Calculated properties

According to DD-PBE0 on HSE06 geometries, the complex formed by a N atom occupying an O lattice site and a Ti atom occupying a Hf lattice site in m-hafnia (charge +2, spin 1/2, on the O site with 3 Hf at a mean 2.08 Å, about C1 symmetry, nucleus: Hf with 7 O at 2.06 to 2.26 Å, 3.1 Å from the atom with the most spin) (remark: hardly checked against measurements for such a metal; the isotropic part lacks core polarization) has an isotropic component of the ¹⁷⁷Hf hyperfine tensor of 19.2 MHz and an axial part (A∥ − A$_{iso}$)/2 of the ¹⁷⁷Hf hyperfine tensor of 1.75 MHz.